Simulation summary

## K atom dissolved interstitially in amorphous CaMgSi<sub>2</sub>O<sub>6</sub>, charge 0, mean over cells
r2SCAN results
remark: a learned potential made the glass; charge or spin leaves the guest in some cells
Bader charge on the potassium (K) atom before migration: 0.83 e
M<sub>tot</sub> at the migration IS: 1 μB
distance from K to its nearest atom at the start of migration: 2.59 Å
glass strain energy at the initial minimum of the migration path: 0.94 eV